Crystal & System & Functional & Remark & Binding energy against the free atom (positive if bound) [eV] \\
\hline
single Bi adatom on clean Si(100)-p(2×2) with buckled dimers & prior to any reaction with the substrate & HSE06+D3(BJ)//r2SCAN+rVV10 & the same calculation in r2SCAN+rVV10 missed its lab check & 2.84 \\